First-principles data

Task: estimate the DFT-r2SCAN result for a Ga atom (with a share of the trapped electrons; neighbours O at 1.87, 1.88 and 1.92 Å; nearest metal Ga at 2.40 Å; 4.55 Å from the defect) at an O vacancy holding one H (charge -1; as H on metal; the missing O was bonded to 1 In and 2 Ga; nearest metals Ga at 1.6 Å, In at 2.1 Å, Ga at 2.5 Å, Zn at 3.4 Å and In at 3.5 Å) in amorphous InGaZnO4 of low density (5.53 g/cm³) (remark: a learned potential made the glass; metals trap two of the electrons, and in HSE06 such forms are almost never as stable as charge +1; includes a lasting rearrangement of the glass).
Answer: sphere-projected s population difference for the same atom (defective minus defect-free) 0.12

Task: estimate the ωB97M-V//ωB97X-D3(BJ) result for F atom loss from gas-phase RhF(OH)⁻ to give Rh(OH)⁻ (remark: not checked against measurements; a ground state's spin is unsure; spin-contaminated).
Answer: D(0 K) 5.58 eV

Task: estimate the optB88-vdW//rev-vdW-DF2 result for the OH adsorbate on Mo(111) (remark: the same calculation in rev-vdW-DF2 missed its lab check).
Answer: E<sub>f</sub> (vs. H<sub>2</sub>O(g), H<sub>2</sub>(g)) -1.34 eV

Q: What does ωB97M-V//r²SCAN+rVV10 give for EtI adsorbed on amorphous SiO2 with 4.1 F per nm² (molecular adsorption, coverage 0.69 nm⁻²) (remark: not checked against measurements; one small patch, and a learned potential made the glass; the surface is metastable, as it has a lower form)?
A: The ΔE<sub>ads</sub> (negative means binding) is -0.52 eV.